Computed values

| crystal | space group | system | theory | energy of formation [eV] |
|---|---|---|---|---|
| Al2Hf5N3 | R-3m | neutral Al monovacancy, Al-rich limit | DFT (r2SCAN) | 3.59 |
| KNa2Cu2AgP2 | P2/c | neutral Cu monovacancy, Cu-rich limit | DFT (r2SCAN) | 1.21 |
| LiBaN | P42/mmc | neutral N monovacancy, N-rich limit | DFT (r2SCAN) | 1.70 |
| Ca2Cd2As2S | R-3m | neutral S monovacancy, S-rich limit | r2SCAN+rVV10 | 5.24 |
| Ag2Te2S | C2/m | neutral Ag vacancy, Ag-rich | r2SCAN+rVV10 | 0.23 |
| BaY2Te4 | Pnma | neutral Y monovacancy, Y-rich limit | r2SCAN+rVV10 | 6.67 |
| ZnIn2SiAs4 | I-4 | neutral Zn monovacancy, Zn-rich limit | DFT (r2SCAN) | 2.54 |
| SrLa3Cr2Ru2O12 | Pmc21 | neutral O monovacancy, O-rich limit | DFT (r2SCAN) | 3.84 |
| K2W7N12 | P-31m | neutral N monovacancy, N-rich limit | DFT (r2SCAN) | 0.92 |
| CaMnSi2O6 | C2/c | neutral Si monovacancy, Si-rich limit | r2SCAN+U | 9.41 |
| Si9O4N6 | P21 | neutral N monovacancy, N-rich limit | DFT (r2SCAN) | 5.90 |
| Sr4In2N | I41/amd | neutral N vacancy, N-rich | DFT (r2SCAN) | 2.43 |
| CaGd3Tb4N8 | R-3m | neutral N monovacancy, N-rich limit | DFT (r2SCAN) | -0.23 |
| LaHf6N9 | P-31m | neutral N monovacancy, N-rich limit | DFT-PBEsol | 3.27 |
| Y2Co3Si6 | P-3m1 | neutral Co vacancy, Co-rich | DFT (r2SCAN) | 2.05 |
| Pt3In2 | Pnma | neutral Pt monovacancy, Pt-rich limit | DFT (r2SCAN) | 0.34 |
| CaHf3N4 | Cmmm | neutral N monovacancy, N-rich limit | DFT (r2SCAN) | 4.12 |
| Sr21B6N20 | Pm | neutral N vacancy, N-rich | DFT (r2SCAN) | 0.48 |
| ZrTiSn2O6 | R3 | neutral Ti monovacancy, Ti-rich limit | DFT (r2SCAN) | 10.16 |
| Rb2Ta2MoTeO12 | C2 | neutral O monovacancy, O-rich limit | hybrid DFT (HSE06) | 2.36 |
| Y3Bi2Se | P-3m1 | neutral Se monovacancy, Se-rich limit | r2SCAN+rVV10 | 4.78 |
| NaInS2 | R-3m | neutral In monovacancy, In-rich limit | r2SCAN+rVV10 | 5.47 |
| NiB36N36 | C2/m | neutral B monovacancy, B-rich limit | r2SCAN+rVV10 | 4.19 |
| CdZnGe2As4 | I-4 | neutral Cd monovacancy, Cd-rich limit | DFT (r2SCAN) | 2.03 |